DFT results

* GdOH (space group R-3m): DFT (r2SCAN) single-crystal elastic constant C33 167.9 GPa, single-crystal elastic constant C44 56.94 GPa, max. atomic spin moment m_s 6.751 μB, Poisson's ratio ν_H in the Hill approximation 0.273, longitudinal wave speed c_L in a polycrystal 5.100 km/s, transverse elastic wave velocity in the polycrystal 2.852 km/s
* TlVF₈ (space group Amm2, orthorhombic), [001] axis strained uniaxially by +2%: DFT-PBEsol (remark: doubtful) orientationally averaged effective hole mass (harmonic average) 0.892 m0
* GeSi₆C₆Sn (space group R3m, rhombohedral): optB88-vdW computed VBM–CBM gap 0.00 eV
* Sr₄PdAu₃ (space group Pmm2, orthorhombic): DFT (r2SCAN) formation energy from the elements -0.78 eV per atom
* Mo10B4AsP (space group I422), -1% uniaxial strain along [100]: r2SCAN+D3(BJ) D(E) averaged from about 0.4 eV below to about 0.4 eV above E_F 0.617 states/eV per atom, E_strained − E_unstrained 1.349 meV per atom, σ (uniaxial, tension positive) -3.515 GPa
* Zr₃SSe₃Te₂ (space group P3m1, trigonal), (0001) plane strained biaxially by -1.2%: rev-vdW-DF2 D(E) averaged from about 0.2 eV below to about 0.2 eV above E_F 0.265 states/eV per atom, E_strained − E_unstrained 2.660 meV per atom, average in-plane normal stress (+ tensile, − compressive) -1.197 GPa
* CdLa₂MnO₆ (space group R3, rhombohedral), R3 ordered phase, 57% dissimilar pairs: HISS magnetic moment 0.30 μ_B/atom
* CrOF₂ (space group P4/mmm, tetragonal): DFT (LDA) (remark: not the ground state) longitudinal wave speed c_L in a polycrystal 8.659 km/s, transverse elastic wave velocity in the polycrystal 4.826 km/s, Debye temperature Θ_D from the average sound velocity 692.7 K
* ordered In₀.₅Ga₀.₅As (space group Fd3̄m, cubic): DFT (r2SCAN) formation energy from the elements -0.08 eV per atom
* LaSmRh₄Si₄ (space group Cmmm, orthorhombic): DFT-PBEsol computed VBM–CBM gap 0.00 eV
* Pb₂Cd₂SnSe₅ (space group P1̄, triclinic), P1̄ ordered phase, 50% dissimilar pairs: DFT-PBEsol volume per atom 25.5 A^3/atom
* B2 RhAl (space group Pm-3m), +2% biaxial strain in the (110) plane: HSEsol D(E) averaged from about 0.2 eV below to about 0.2 eV above E_F 0.191 states/eV per atom, ⟨v_F⟩ 7.600 10⁵ m/s